Within r²SCAN, the (100) surface of orthorhombic Ti2VSi2Ge (space group Cmmm, no. 65) (film 10.6 angstroms in thickness) is found to have a work function Φ of 4.07 eV.
Within PBEsol, a (001) thin film of AgSnMnTe3 (silver tin manganese telluride) (roughly 9 angstroms thick, using the ordered phase's crystallographic axes, outermost tellurium atoms replaced by selenium) is found to have a work function Φ of 4.92 eV.
Within LDA, the (100) surface of monoclinic Nb6Mo intermetallic (space group C2/m, no. 12) (film 15.3 angstroms in thickness) is found to have a work function Φ of 3.72 eV.
The (010) surface of monoclinic Y6AsSb5 (space group C2/m, no. 12) (film 12.8 angstroms in thickness) was studied in HSE06, where its work function Φ equals 4.12 eV.
The (100) surface of orthorhombic ordered PtGe0.5Sn0.5 (space group Pmmn, no. 59) (film 6.0 angstroms in thickness) was studied in r²SCAN, where its work function Φ equals 4.69 eV.
Within r²SCAN, the (110) surface of tetragonal CoNi2Ga3 intermetallic (space group P4/mmm, no. 123) (film 8.0 angstroms in thickness) is found to have a work function Φ of 4.84 eV.
Within HSEsol, the (001) surface of orthorhombic CaZnSn intermetallic (space group Pnma, no. 62) (film 11.9 angstroms in thickness) (remark: doubtful) is found to have a work function Φ of 2.48 eV.
Within r²SCAN, the (100) surface of tetragonal SrAg4 intermetallic (space group I4/mmm, no. 139) (film 8.6 angstroms in thickness) is found to have a work function Φ of 3.31 eV.